Mg₆N₂SeSi [P4/mmm, no. 123] by HSE06 hybrid DFT -> total magnetic moment per atom 0.00 μB/atom